We ran HSE06 + spin-orbit coupling on holes in ordered MgTe₀.₅Se₀.₅ (I-42d) and found that its thermoelectric power at 600 K and a carrier density of 1e+18 cm⁻³ is 685 μV/K, its thermoelectric power at 600 K and a carrier density of 1e+19 cm⁻³ is 487 μV/K, its thermoelectric power at 600 K and a carrier density of 1e+20 cm⁻³ is 297 μV/K and its thermoelectric power at 600 K and a carrier density of 1e+21 cm⁻³ is 132 μV/K.
We ran HSE06 + spin-orbit coupling on electrons in MgInGaF₆ (P312) and found that its thermoelectric power at 900 K and a carrier density of 1e+18 cm⁻³ is -722 μV/K, its thermoelectric power at 900 K and a carrier density of 1e+19 cm⁻³ is -524 μV/K, its thermoelectric power at 900 K and a carrier density of 1e+20 cm⁻³ is -327 μV/K and its thermoelectric power at 900 K and a carrier density of 1e+21 cm⁻³ is -144 μV/K.
When LiPtGa₂ (Fm-3m) is calculated with r²SCAN, the λe-ph is 0.50, the relative contribution of the three lowest phonon branches to λ is 56 %, the Tc is 0.78 K, the anisotropic Tc is 0.79 K, the superconducting transition temperature from the McMillan formula is 0.93 K and the superconducting transition temperature from the Allen–Dynes formula is 0.95 K.
When CaB₂C₂ (I4/mcm) is calculated with HSE06 + spin-orbit coupling, the undoped electrical conductivity over relaxation time at 600 K is 0.00085 ×10¹⁸ per Ω m s and the undoped electrical conductivity over relaxation time at 900 K is 0.039 ×10¹⁸ per Ω m s.